DFT results

Task: estimate the r2SCAN on HSE06 geometries result for B on Si's site next to a vacancy of Si in diamond cubic Si in Fd-3m (charge -1, spin 1, about C3v symmetry, nucleus: Si with 4 Si at 2.36 to 2.37 Å, 2.37 Å from the atom with the most spin, mean of 6 alike) (remark: the isotropic part lacks core polarization).
Answer: isotropic hyperfine interaction with the ²⁹Si nucleus -11.5 MHz and axial spin-dipolar term b of the ²⁹Si A-tensor (A∥ = a_iso + 2b) -2.16 MHz

Task: estimate the PBEsol on HSE06 geometries result for Ti on Si's site next to a vacancy of C in 4H-SiC in P63mc (4H polytype, charge -1, spin 1/2, on the hexagonal site of C and the quasi-cubic site of Si, about Cs symmetry, nucleus: Si with 4 C at 1.85 to 1.89 Å, 3.12 Å from the atom with the most spin, mean of 2 alike) (remark: the isotropic part lacks core polarization).
Answer: isotropic hyperfine interaction with the ²⁹Si nucleus -11.1 MHz and axial spin-dipolar term b of the ²⁹Si A-tensor (A∥ = a_iso + 2b) 0.34 MHz

Task: estimate the DD-PBE0 on HSE06 geometries result for Fe_{i} in beta-Si3N4 (charge +2, spin 2, about Ci symmetry, nucleus: Si with 4 N at 1.70 to 1.77 Å, 2.84 Å from the atom with the most spin, mean of 2 alike) (remark: the isotropic part lacks core polarization).
Answer: isotropic hyperfine interaction with the ²⁹Si nucleus -0.12 MHz and axial spin-dipolar term b of the ²⁹Si A-tensor (A∥ = a_iso + 2b) -0.64 MHz

Q: What does PBEsol on HSE06 geometries give for Fe_{i} in zinc blende SiGe in F-43m (an ordered alloy, charge 0, spin 1, about Td symmetry, nucleus: Si with 4 Ge at 2.40 Å, 6.05 Å from the atom with the most spin, mean of 12 alike) (remark: the isotropic part lacks core polarization)?
A: The isotropic hyperfine interaction with the ²⁹Si nucleus is 0.62 MHz and the axial spin-dipolar term b of the ²⁹Si A-tensor (A∥ = a_iso + 2b) is 0.02 MHz.

Task: estimate the PBEsol on HSE06 geometries result for a nearest-neighbor F_{i}–N_{O} pair in α-quartz SiO2 (charge +1, spin 1/2, about C1 symmetry, nucleus: Si with 3 O at 1.58 to 1.59 Å and 1 N at 1.85 Å, 1.85 Å from the atom with the most spin) (remark: the isotropic part lacks core polarization).
Answer: isotropic hyperfine interaction with the ²⁹Si nucleus 20.5 MHz and axial spin-dipolar term b of the ²⁹Si A-tensor (A∥ = a_iso + 2b) 0.11 MHz

Task: estimate the r2SCAN on HSE06 geometries result for a nearest-neighbor V_{Si}–F_{O} pair in Si2N2O in Cmc21 (charge -1, spin 1, about C1 symmetry, nucleus: Si with 1 O at 1.63 Å and 3 N at 1.69 to 1.74 Å, 1.69 Å from the atom with the most spin) (remark: the isotropic part lacks core polarization).
Answer: isotropic hyperfine interaction with the ²⁹Si nucleus 15.7 MHz and axial spin-dipolar term b of the ²⁹Si A-tensor (A∥ = a_iso + 2b) -1.08 MHz